Crystal  Case  Method  Remark  Result
the reaction WO(C2H5)Cl3* → WO(C2H4)Cl3* + H* on W(110)  -  harmonic transition-state theory on RPBE//rev-vdW-DF2  -  decadic logarithm of the forward rate coefficient in s⁻¹ at 200 °C 2.3; decadic logarithm of the forward rate coefficient in s⁻¹ at 300 °C 3.9; decadic logarithm of the forward rate coefficient in s⁻¹ at 400 °C 5.0
*CNC(CH3)NCHO → *CHNC(CH3)NC + *O over Ir(111)  -  harmonic transition-state theory on r²SCAN+rVV10//rev-vdW-DF2  the same calculation in rev-vdW-DF2 missed its lab check on barriers  decadic logarithm of the forward rate coefficient in s⁻¹ at 200 °C 1.5; decadic logarithm of the forward rate coefficient in s⁻¹ at 300 °C 3.5; decadic logarithm of the forward rate coefficient in s⁻¹ at 400 °C 4.8; log₁₀(k_−1/s⁻¹), reverse step, per site with θ = 1 for each reacting adsorbate, T = 300 °C 4.5
*MoO2Cl2 → *MoOCl2 + *O on Mo3Si(110) (Si-terminated)  -  harmonic transition-state theory on r²SCAN+rVV10//rev-vdW-DF2  the same calculation in rev-vdW-DF2 missed its lab check on barriers; it probably has a faster way to split  decadic logarithm of the forward rate coefficient in s⁻¹ at 200 °C 5.9; decadic logarithm of the forward rate coefficient in s⁻¹ at 300 °C 7.3; decadic logarithm of the forward rate coefficient in s⁻¹ at 400 °C 8.2; log₁₀(k_−1/s⁻¹), reverse step, per site with θ = 1 for each reacting adsorbate, T = 300 °C 7.6; log10 of the reaction probability per incident gas molecule at 300 °C 0.0
dissociation of adsorbed CH3NH2 into adsorbed CH3NH and H on Si/Ti-terminated C54 TiSi2(131) (a < b < c setting)  -  harmonic transition-state theory on RPBE//rev-vdW-DF2  -  decadic logarithm of the forward rate coefficient in s⁻¹ at 200 °C 3.5; decadic logarithm of the forward rate coefficient in s⁻¹ at 300 °C 5.1; decadic logarithm of the forward rate coefficient in s⁻¹ at 400 °C 6.3; log₁₀(k_−1/s⁻¹), reverse step, per site with θ = 1 for each reacting adsorbate, T = 300 °C 7.6; log10 of the reaction probability per incident gas molecule at 300 °C -2.6
reaction Ni(EtCp)* → Ni* + (EtCp)* on Ni-terminated δ-Ni2Si(100) (axes b < a < c)  -  harmonic transition-state theory on RPBE//rev-vdW-DF2  -  decadic logarithm of the forward rate coefficient in s⁻¹ at 200 °C 5.4; decadic logarithm of the forward rate coefficient in s⁻¹ at 300 °C 6.8; decadic logarithm of the forward rate coefficient in s⁻¹ at 400 °C 7.7; log₁₀(k_−1/s⁻¹), reverse step, per site with θ = 1 for each reacting adsorbate, T = 300 °C 8.8
ring ligand loss from adsorbed Ti(cyclo[CCHCHCHCHCH])(C6H6) to give Ti(C6H6)* and cyclo[CCHCHCHCHCH]* on the Al termination of Al3Ti(110)  -  harmonic transition-state theory on RPBE//rev-vdW-DF2  -  decadic logarithm of the forward rate coefficient in s⁻¹ at 200 °C 12.6; decadic logarithm of the forward rate coefficient in s⁻¹ at 300 °C 12.6; decadic logarithm of the forward rate coefficient in s⁻¹ at 400 °C 12.6; log₁₀(k_−1/s⁻¹), reverse step, per site with θ = 1 for each reacting adsorbate, T = 300 °C 6.3
elementary step CH2OH* → CHOH* + H* at the Al/Sc-terminated (111) surface of Al3Sc  -  harmonic transition-state theory on r²SCAN+rVV10//rev-vdW-DF2  the same calculation in rev-vdW-DF2 missed its lab check on barriers  decadic logarithm of the forward rate coefficient in s⁻¹ at 200 °C 1.0; decadic logarithm of the forward rate coefficient in s⁻¹ at 300 °C 3.1; decadic logarithm of the forward rate coefficient in s⁻¹ at 400 °C 4.6; log₁₀(k_−1/s⁻¹), reverse step, per site with θ = 1 for each reacting adsorbate, T = 300 °C 0.9
COH_ad → OH_ad + Cad step on the Si-terminated PtSi(011) slab (bulk cell with b < a < c)  -  harmonic transition-state theory on optB88-vdW//rev-vdW-DF2  the same calculation in rev-vdW-DF2 missed its lab check on barriers; the surface itself rearranges  decadic logarithm of the forward rate coefficient in s⁻¹ at 200 °C -2.5; decadic logarithm of the forward rate coefficient in s⁻¹ at 300 °C 0.1; decadic logarithm of the forward rate coefficient in s⁻¹ at 400 °C 2.0
the reaction C2H2* → CHC* + H* on Rh(111) precovered with 4.0 CH3C per nm²  1.01 nm² cell  harmonic transition-state theory on optB88-vdW//rev-vdW-DF2  the same calculation in rev-vdW-DF2 missed its lab check on clean surfaces' barriers  decadic logarithm of the forward rate coefficient in s⁻¹ at 200 °C 3.7; decadic logarithm of the forward rate coefficient in s⁻¹ at 300 °C 5.5; decadic logarithm of the forward rate coefficient in s⁻¹ at 400 °C 6.8; log₁₀(k_−1/s⁻¹), reverse step, per site with θ = 1 for each reacting adsorbate, T = 300 °C 7.1
*MoOCl2 → *MoCl2 + *O over Mo(110)  -  harmonic transition-state theory on rev-vdW-DF2  this method missed its lab check on barriers; the saddle has no imaginary mode on a rigid slab  decadic logarithm of the forward rate coefficient in s⁻¹ at 200 °C 10.3; decadic logarithm of the forward rate coefficient in s⁻¹ at 300 °C 10.6; decadic logarithm of the forward rate coefficient in s⁻¹ at 400 °C 10.9; log₁₀(k_−1/s⁻¹), reverse step, per site with θ = 1 for each reacting adsorbate, T = 300 °C 4.5
reaction Co(CH3CH(CH3)NC(CH2)NCH(CH3)CH3)(iPr-amd)* → Co(iPr-amd)* + CH3CH(CH3)NC(CH2)NCH(CH3)CH3* on Si-terminated CoSi2(111)  iPr-amd: N,N'-diisopropylacetamidinate  harmonic transition-state theory on r²SCAN+rVV10//rev-vdW-DF2  the same calculation in rev-vdW-DF2 missed its lab check on barriers  decadic logarithm of the forward rate coefficient in s⁻¹ at 200 °C 6.2; decadic logarithm of the forward rate coefficient in s⁻¹ at 300 °C 7.4; decadic logarithm of the forward rate coefficient in s⁻¹ at 400 °C 8.3; log₁₀(k_−1/s⁻¹), reverse step, per site with θ = 1 for each reacting adsorbate, T = 300 °C -3.9
reaction Ru(chd)(CO)3* → Ru(chd)(CO)2* + CO* on Ru(10-15)  chd: 1,3-cyclohexadiene  harmonic transition-state theory on rev-vdW-DF2  this method missed its lab check on barriers; it probably has a faster way to split  decadic logarithm of the forward rate coefficient in s⁻¹ at 200 °C 12.4; decadic logarithm of the forward rate coefficient in s⁻¹ at 300 °C 12.5; decadic logarithm of the forward rate coefficient in s⁻¹ at 400 °C 12.6; log₁₀(k_−1/s⁻¹), reverse step, per site with θ = 1 for each reacting adsorbate, T = 300 °C -4.2; log10 of the reaction probability per incident gas molecule at 300 °C 0.0
the reaction Mo(Cp)* → Mo* + (Cp)* on Si-terminated tetragonal MoSi2(112)  -  harmonic transition-state theory on RPBE//rev-vdW-DF2  a much lower path may exist  decadic logarithm of the forward rate coefficient in s⁻¹ at 200 °C -18.1; decadic logarithm of the forward rate coefficient in s⁻¹ at 300 °C -12.6; decadic logarithm of the forward rate coefficient in s⁻¹ at 400 °C -8.8
elementary step CH3N(CH3)CH2C(CH3)O* → CH3CCH2N(CH3)CH3* + O* at the Al/Ni-terminated (110) surface of NiAl  -  harmonic transition-state theory on optB88-vdW//rev-vdW-DF2  the same calculation in rev-vdW-DF2 missed its lab check on barriers  decadic logarithm of the forward rate coefficient in s⁻¹ at 200 °C 8.2; decadic logarithm of the forward rate coefficient in s⁻¹ at 300 °C 9.1; decadic logarithm of the forward rate coefficient in s⁻¹ at 400 °C 9.8; log₁₀(k_−1/s⁻¹), reverse step, per site with θ = 1 for each reacting adsorbate, T = 300 °C 6.3; log10 of the reaction probability per incident gas molecule at 300 °C 0.0
dissociation of BN(C(CH3)(NCH3))(CH3)* into Me-amd* and B* on the Ni(111) surface  Me-amd: N,N'-dimethylacetamidinate  harmonic transition-state theory on optB88-vdW//rev-vdW-DF2  the same calculation in rev-vdW-DF2 missed its lab check on barriers  decadic logarithm of the forward rate coefficient in s⁻¹ at 200 °C -5.6; decadic logarithm of the forward rate coefficient in s⁻¹ at 300 °C -2.4; decadic logarithm of the forward rate coefficient in s⁻¹ at 400 °C -0.1; log₁₀(k_−1/s⁻¹), reverse step, per site with θ = 1 for each reacting adsorbate, T = 300 °C 9.1
reaction Cu(acac)2* → Cu(CH3C(O)CHC(CH2)O)(acac)* + H* on Al-terminated θ-CuAl2(001)  acac: acetylacetonate  harmonic transition-state theory on r²SCAN+rVV10//rev-vdW-DF2  the same calculation in rev-vdW-DF2 missed its lab check on barriers; a bond is so stretched that an adsorbate may be little more than its pieces; it probably has a faster way to split  decadic logarithm of the forward rate coefficient in s⁻¹ at 200 °C 2.2; decadic logarithm of the forward rate coefficient in s⁻¹ at 300 °C 4.1; decadic logarithm of the forward rate coefficient in s⁻¹ at 400 °C 5.5
*NH2 → *NH + *H over Cu(111)  -  harmonic transition-state theory on r²SCAN+rVV10//rev-vdW-DF2  the same calculation in rev-vdW-DF2 missed its lab check on barriers  decadic logarithm of the forward rate coefficient in s⁻¹ at 200 °C -0.2; decadic logarithm of the forward rate coefficient in s⁻¹ at 300 °C 2.1; decadic logarithm of the forward rate coefficient in s⁻¹ at 400 °C 3.7; log₁₀(k_−1/s⁻¹), reverse step, per site with θ = 1 for each reacting adsorbate, T = 300 °C 3.8
formation of Al(CH3CH(CH2)CH3)3* and Cl* from Al(CH3CH(CH2)CH3)3Cl* on the Al3Ta(110) slab terminated by Al atoms  -  harmonic transition-state theory on r²SCAN+rVV10//rev-vdW-DF2  the same calculation in rev-vdW-DF2 missed its lab check on barriers  decadic logarithm of the forward rate coefficient in s⁻¹ at 200 °C 7.1; decadic logarithm of the forward rate coefficient in s⁻¹ at 300 °C 8.2; decadic logarithm of the forward rate coefficient in s⁻¹ at 400 °C 8.9; log₁₀(k_−1/s⁻¹), reverse step, per site with θ = 1 for each reacting adsorbate, T = 300 °C 9.3
*CH3Br → *CH3 + *Br on t-WSi2(112) (tetragonal phase, Si-terminated)  -  harmonic transition-state theory on optB88-vdW//rev-vdW-DF2  the same calculation in rev-vdW-DF2 missed its lab check on barriers  decadic logarithm of the forward rate coefficient in s⁻¹ at 200 °C 7.3; decadic logarithm of the forward rate coefficient in s⁻¹ at 300 °C 8.1; decadic logarithm of the forward rate coefficient in s⁻¹ at 400 °C 8.7; log₁₀(k_−1/s⁻¹), reverse step, per site with θ = 1 for each reacting adsorbate, T = 300 °C -12.1; log10 of the reaction probability per incident gas molecule at 300 °C -2.8
the reaction CH2NCH* → CH2NC* + H* on Ni/Si-terminated NiSi(010) (axes b < a < c)  -  harmonic transition-state theory on rev-vdW-DF2  this method missed its lab check on barriers  decadic logarithm of the forward rate coefficient in s⁻¹ at 200 °C 2.0; decadic logarithm of the forward rate coefficient in s⁻¹ at 300 °C 4.0; decadic logarithm of the forward rate coefficient in s⁻¹ at 400 °C 5.4; log₁₀(k_−1/s⁻¹), reverse step, per site with θ = 1 for each reacting adsorbate, T = 300 °C 6.4
reaction chd* → cyclo[CH2CHCHCHCHCH]* + H* on Si-terminated TiSi(210) (axes b < c < a)  chd: 1,3-cyclohexadiene  harmonic transition-state theory on rev-vdW-DF2  this method missed its lab check on barriers  decadic logarithm of the forward rate coefficient in s⁻¹ at 200 °C 8.1; decadic logarithm of the forward rate coefficient in s⁻¹ at 300 °C 8.9; decadic logarithm of the forward rate coefficient in s⁻¹ at 400 °C 9.5; log₁₀(k_−1/s⁻¹), reverse step, per site with θ = 1 for each reacting adsorbate, T = 300 °C 10.7; log10 of the reaction probability per incident gas molecule at 300 °C 0.0
reaction NH* → H* + N* on Mo/N-terminated β-Mo2N(001)  -  harmonic transition-state theory on r²SCAN+rVV10//rev-vdW-DF2  the same calculation in rev-vdW-DF2 missed its lab check on barriers  decadic logarithm of the forward rate coefficient in s⁻¹ at 200 °C 2.9; decadic logarithm of the forward rate coefficient in s⁻¹ at 300 °C 4.7; decadic logarithm of the forward rate coefficient in s⁻¹ at 400 °C 5.9; log₁₀(k_−1/s⁻¹), reverse step, per site with θ = 1 for each reacting adsorbate, T = 300 °C 2.6
cleavage of adsorbed TiNCl into adsorbed TiCl and one N adatom on the (N,Ti)-terminated (100) face of TiN  -  harmonic transition-state theory on r²SCAN+rVV10//rev-vdW-DF2  the same calculation in rev-vdW-DF2 missed its lab check on barriers  decadic logarithm of the forward rate coefficient in s⁻¹ at 200 °C -26.1; decadic logarithm of the forward rate coefficient in s⁻¹ at 300 °C -19.3; decadic logarithm of the forward rate coefficient in s⁻¹ at 400 °C -14.5; log₁₀(k_−1/s⁻¹), reverse step, per site with θ = 1 for each reacting adsorbate, T = 300 °C 8.0
the reaction cyclo[CH2CHCHCHCHCH]* → C6H6* + H* on Ru/Si-terminated CsCl-type RuSi(110)  -  harmonic transition-state theory on rev-vdW-DF2  this method missed its lab check on barriers  decadic logarithm of the forward rate coefficient in s⁻¹ at 200 °C 7.3; decadic logarithm of the forward rate coefficient in s⁻¹ at 300 °C 8.5; decadic logarithm of the forward rate coefficient in s⁻¹ at 400 °C 9.3; log₁₀(k_−1/s⁻¹), reverse step, per site with θ = 1 for each reacting adsorbate, T = 300 °C 6.0
Ta(CO)_ads → Ta_ads + CO_ads step on the Si-terminated TaSi2(10-12) surface  -  harmonic transition-state theory on optB88-vdW//rev-vdW-DF2  the same calculation in rev-vdW-DF2 missed its lab check on barriers; the surface itself rearranges  decadic logarithm of the forward rate coefficient in s⁻¹ at 200 °C 0.0; decadic logarithm of the forward rate coefficient in s⁻¹ at 300 °C 2.4; decadic logarithm of the forward rate coefficient in s⁻¹ at 400 °C 4.1
reaction CH3CH2CH* → CH3CH2C* + H* on Si-terminated ZrSi2(021) (axes c < a < b)  -  harmonic transition-state theory on r²SCAN+rVV10//rev-vdW-DF2  the same calculation in rev-vdW-DF2 missed its lab check on barriers  decadic logarithm of the forward rate coefficient in s⁻¹ at 200 °C 5.3; decadic logarithm of the forward rate coefficient in s⁻¹ at 300 °C 6.6; decadic logarithm of the forward rate coefficient in s⁻¹ at 400 °C 7.5; log₁₀(k_−1/s⁻¹), reverse step, per site with θ = 1 for each reacting adsorbate, T = 300 °C 2.6
reaction Ta(N(CH3)2)3(NH2)* + H* → Ta(N(CH3)2)2(NH2)* + HN(CH3)2* on N-terminated ε-TaN(10-11)  -  harmonic transition-state theory on rev-vdW-DF2  this method missed its lab check on barriers  log10 of the forward rate coefficient in s⁻¹ per surface site at 200 °C, for unit coverages of the reactants -8.8; log10 of the forward rate coefficient in s⁻¹ per surface site at 300 °C, for unit coverages of the reactants -4.9; log10 of the forward rate coefficient in s⁻¹ per surface site at 400 °C, for unit coverages of the reactants -2.2; log₁₀(k_−1/s⁻¹), reverse step, per site with θ = 1 for each reacting adsorbate, T = 300 °C -3.6
breakdown of Rh(CH2CHCH2)(CO)2 already adsorbed on Al/Rh-terminated RhAl(110) into Rh(CH2CHCH2)(CO)* and CO*  -  harmonic transition-state theory on optB88-vdW//rev-vdW-DF2  the same calculation in rev-vdW-DF2 missed its lab check on barriers  decadic logarithm of the forward rate coefficient in s⁻¹ at 200 °C 10.2; decadic logarithm of the forward rate coefficient in s⁻¹ at 300 °C 10.7; decadic logarithm of the forward rate coefficient in s⁻¹ at 400 °C 11.1; log₁₀(k_−1/s⁻¹), reverse step, per site with θ = 1 for each reacting adsorbate, T = 300 °C 6.2; log10 of the reaction probability per incident gas molecule at 300 °C 0.0
elementary step Ir(CH2CHCH2)* → Ir(CH2CHCH)* + H* at the Al/Ir-terminated (110) surface of IrAl  -  harmonic transition-state theory on RPBE//rev-vdW-DF2  -  decadic logarithm of the forward rate coefficient in s⁻¹ at 200 °C 4.0; decadic logarithm of the forward rate coefficient in s⁻¹ at 300 °C 5.5; decadic logarithm of the forward rate coefficient in s⁻¹ at 400 °C 6.5; log₁₀(k_−1/s⁻¹), reverse step, per site with θ = 1 for each reacting adsorbate, T = 300 °C 5.3
*CH3OH → *CH3O + *H on RuAl(100) (Al-terminated)  -  harmonic transition-state theory on r²SCAN+rVV10//rev-vdW-DF2  the same calculation in rev-vdW-DF2 missed its lab check on barriers  decadic logarithm of the forward rate coefficient in s⁻¹ at 200 °C 10.3; decadic logarithm of the forward rate coefficient in s⁻¹ at 300 °C 10.7; decadic logarithm of the forward rate coefficient in s⁻¹ at 400 °C 11.0; log₁₀(k_−1/s⁻¹), reverse step, per site with θ = 1 for each reacting adsorbate, T = 300 °C 3.8; log10 of the reaction probability per incident gas molecule at 300 °C 0.0
Rh(CH2CHCH2)2* → Rh(CH2CHCH2)* + CH2CHCH2* step on Si-terminated RhSi(011), MnP prototype, with b < a < c  -  harmonic transition-state theory on r²SCAN+rVV10//rev-vdW-DF2  the same calculation in rev-vdW-DF2 missed its lab check on barriers  decadic logarithm of the forward rate coefficient in s⁻¹ at 200 °C 8.0; decadic logarithm of the forward rate coefficient in s⁻¹ at 300 °C 9.0; decadic logarithm of the forward rate coefficient in s⁻¹ at 400 °C 9.7; log₁₀(k_−1/s⁻¹), reverse step, per site with θ = 1 for each reacting adsorbate, T = 300 °C 3.4
*CF2O → *CFO + *F over Co(0001)  -  harmonic transition-state theory on rev-vdW-DF2  this method missed its lab check on barriers  decadic logarithm of the forward rate coefficient in s⁻¹ at 200 °C 12.2; decadic logarithm of the forward rate coefficient in s⁻¹ at 300 °C 12.3; decadic logarithm of the forward rate coefficient in s⁻¹ at 400 °C 12.4; log₁₀(k_−1/s⁻¹), reverse step, per site with θ = 1 for each reacting adsorbate, T = 300 °C 2.8; log10 of the reaction probability per incident gas molecule at 300 °C -0.5